Computed values

With r2SCAN+rVV10, we obtain for BiHfSe (space group P3m1) an average Bader volume of Bi of 35.8 Å^3, an average Bader volume of Hf of 15.4 Å^3 and an average Bader volume of Se of 29.4 Å^3.
Calculations on Sc₃Pd₃Zn₂ (space group P6₃/mcm) with r2SCAN meta-GGA yield an average Bader volume of Sc of 12.6 Å^3, an average Bader volume of Pd of 24.8 Å^3 and an average Bader volume of Zn of 14.0 Å^3.
Calculations on YRhIn (space group Pnma) with r2SCAN meta-GGA yield an average Bader volume of Y of 15.8 Å^3, an average Bader volume of Rh of 25.8 Å^3 and an average Bader volume of In of 21.7 Å^3.
Calculations on C₄H₉N (space group P2₁/c) with r2SCAN+rVV10 yield an average Bader volume of C of 8.4 Å^3, an average Bader volume of H of 6.3 Å^3 and an average Bader volume of N of 13.6 Å^3.
With r2SCAN+rVV10, we obtain for C₁₆H₈F₄I₂N₂O₂ (space group P-1) an average Bader volume of C of 9.6 Å^3, an average Bader volume of H of 5.8 Å^3, an average Bader volume of O of 15.3 Å^3, an average Bader volume of N of 9.2 Å^3, an average Bader volume of I of 42.9 Å^3 and an average Bader volume of F of 16.1 Å^3.
With r2SCAN+rVV10, we obtain for Hg(CF₃SO₃)₂·2H₂O (space group P-1) an average Bader volume of Hg of 18.9 Å^3, an average Bader volume of H of 1.6 Å^3, an average Bader volume of C of 3.2 Å^3, an average Bader volume of S of 4.9 Å^3, an average Bader volume of O of 16.6 Å^3 and an average Bader volume of F of 14.8 Å^3.
Calculations on Co₂₁Al₂B₆ (space group Fm-3m) with r2SCAN meta-GGA yield an average Bader volume of Co of 10.7 Å^3, an average Bader volume of Al of 5.6 Å^3 and an average Bader volume of B of 7.3 Å^3.
With r2SCAN+rVV10, we obtain for WMo2Te4Se2 (space group P-6m2) an average Bader volume of W of 15.2 Å^3, an average Bader volume of Mo of 15.7 Å^3, an average Bader volume of Te of 31.1 Å^3 and an average Bader volume of Se of 25.5 Å^3.